Calculated properties

We ran r2SCAN on F on S's site next to N on S's site in 2H-MoS2 (P63/mmc) (2H polytype, at the measured lattice, charge 0, C3v symmetry, local vibrational mode: the 2nd highest of 3, 2-fold degenerate) and found that its harmonic wavenumber is 608 cm-1, its harmonic wavenumber (from the fewer displacements used to compare functionals) is 610 cm-1 and its harmonic wavenumber (¹⁵N in place of ¹⁴N at the defect's N) is 589 cm-1.
When a Mg_Si-Si_C pair in 4H-silicon carbide (4H polytype, charge +4, Cs symmetry, atom: the defect's Si, with 4 C, 1 Mg and 3 Si as neighbours) is calculated with r2SCAN (remark: further local modes may be missing), the on-site force constant (stiffest axis, with all other atoms held) is 32.5 eV/Å², the on-site force constant (middle axis, with all other atoms held) is 28.5 eV/Å² and the on-site force constant (softest axis, with all other atoms held) is 23.5 eV/Å².
When a single silver adatom on a bare RuAl(110) surface is calculated with RPBE (remark: the same calculation in r2SCAN+rVV10 missed its lab check on barriers), the hopping diffusion barrier in the easiest direction is 0.207 eV.
When the net deposition reaction Ni(CH₂CHCH₂)₂ (g) + 2 Si₂H₆ (g) -> NiSi₂ (s) + 2 SiH₃CH₂CHCH₂ (g) + 3 H₂ (g) is calculated with rev-vdW-DF2 (remark: this method missed its lab check, putting depositions too far uphill), the electronic reaction energy is -2.89 eV, the reaction free energy with each gas at 1 bar (200 °C) is -3.97 eV, the reaction free energy with each gas at 1 bar (300 °C) is -4.19 eV and the reaction free energy with each gas at 1 bar (400 °C) is -4.40 eV.
When Ca on Ge's site in zinc-blende GeSi (F-43m) is calculated with HSE06, the distance from the Ca atom to its nearest neighbour, Si (charge +1) is 2.74 Å and the displacement of the Ca atom from the lattice site (charge +1) is 1.17 Å.
When a Ga atom (bonded to 4 O at 1.82 to 1.86 Å) (the 3rd highest in coupling of 3 such) in amorphous phase of In-Ga-Zn-O with 1:3:2 cation stoichiometry (quenched structure 8, no defects) is calculated with HSE06 on r²SCAN geometries (remark: such values missed their lab check; a learned potential made the glass), the quadrupole coupling C_Q of ⁷¹Ga is -9.1 MHz.
When Mn_Hf in HZO (Pc) (polar orthorhombic phase, Hf and Zr in alternate (001) planes, charge 0, spin 3/2, about C1 symmetry, nucleus: O with 1 Mn at 1.92 Å, 1 Hf at 2.23 Å and 1 Zr at 2.24 Å, 1.92 Å from the atom with the most spin) is calculated with DD-PBE0 on HSE06 geometries, the isotropic ¹⁷O hyperfine coupling a is 0.49 MHz, the axial ¹⁷O hyperfine coupling b (A∥ = a + 2b) is 4.95 MHz, the quadrupole coupling eQVzz/h of ¹⁷O is -5.33 MHz and the net spin on the atom (in its Voronoi cell) is 0.009 electrons.
We ran LDA on Al,Mo:HfO₂, orthorhombic Pbcn, 12.5% Al + 6.25% Mo on cation sites (σ = 0, single SQS configuration, Hf₂₆Al₄Mo₂O₆₄) (remark: not checked against measurements) and found that its energy relative to the polar Pca21 phase is 27.9 meV per formula unit.
When one impact of a neutral 50 eV Ar atom on Si(111)-H (one H per top Si atom) with Cl substituted for H at 7.8 nm⁻² (normal incidence, impact parameter 1.72 Å to Cl (2.1 Å above the top) and 1.72 Å to Si (at the top), slab at 0 K, at the instant of peak force on the projectile) is calculated with r2SCAN (remark: not checked against measurements; one trajectory, not a mean), the potential energy (relative to the slab at rest and the projectile far away) is 26.70 eV.
When the etch reaction CdF2(s) + 2 pyridine(g) → CdF2(py)2(g) (py = pyridine) of bulk CdF₂ crystal (Fm-3m) is calculated with RPBE//r²SCAN+rVV10 (remark: only r2SCAN+rVV10 has a lab check's verdict), the overall reaction energy per atom removed is 0.41 eV.
We ran B3LYP-D4/C-PCM with 12 explicit outer waters on [AuBr(H₂O)] (solvent: water) (linear structure, 2S + 1 = 1) and found that its mean bond length from Au to Br is 2.423 Å, its mean bond length from Au to water is 2.092 Å, its number of hydrogen bonds donated to the outer waters is 2 and its number of hydrogen bonds accepted from the outer waters is 2.
We ran r²SCAN-D4//ωB97X-D3(BJ) on the gas-phase dissociative electron attachment e⁻ + VCl3(OSiMe3) → VCl3 + OSiMe3⁻ (remark: not checked against measurements) and found that its thermochemical threshold energy at 0 K is 1.46 eV.
We ran r2SCAN on polar orthorhombic (Pca21) Hf0.5Zr0.5O2 with Mg on 6.25% of the cation sites and Ta on 12.5% of the cation sites (stress-free, one quasi-random Hf13Zr13Ta4Mg2O64 cell, uniform polarization reversal with the polar and spacer layers swapping roles) (remark: the same calculation in r2SCAN+rVV10 missed its lab check; another path to the same state is lower; real films switch at far lower fields) and found that its intrinsic coercive field from the path's steepest slope (forward) is 8.9 MV/cm and its intrinsic coercive field from the path's steepest slope (backward) is 12.9 MV/cm.
When an O atom (bonded to 1 In and 2 Ga; 2.95 Å from the defect) at an O vacancy (charge 0; the missing O was bonded to 1 In and 2 Ga; nearest metals In at 1.4 Å, Ga at 1.5 Å, Ga at 2.5 Å, In at 3.4 Å and Ga at 3.6 Å) in indium gallium oxide (amorphous, 1 In per 5 Ga) is calculated with HSE06 on r²SCAN geometries (remark: such values missed their lab check; a learned potential made the glass), the quadrupole coupling C_Q of ¹⁷O is 5.57 MHz.
We ran RPBE ΔSCF on r²SCAN+rVV10 geometries on a Br atom (bonded to Ti, and to Si and Co of the surface; one of 2 alike) of intact adsorbed TiBr4 on bare CoSi2(111), ending in a Si-Co-Si trilayer (coverage 0.91 per nm²) (remark: not checked against measurements; partly dissociated, with a bond stretched by over 18%; at best metastable, as a reacted form is lower) and found that its core-level Br 3d5/2 binding-energy shift (relative to Br bonded to Ti in gaseous TiBr4, after adding the adsorbate-free surface's work function) is -1.67 eV.
When an As_Ga-B_Ga pair in cubic gallium arsenide (charge +1, spin 1/2, about Cs symmetry, nucleus: As with 3 Ga at 2.46 to 2.47 Å and 1 As at 2.57 Å, 4.5 Å from the atom with the most spin) is calculated with r²SCAN on HSE06 geometries (remark: the isotropic part lacks core polarization; in a test radical the isotropic part was over 25% off the all-electron value), the isotropic ⁷⁵As hyperfine coupling a is 218 MHz and the axial ⁷⁵As hyperfine coupling b (A∥ = a + 2b) is 71.4 MHz.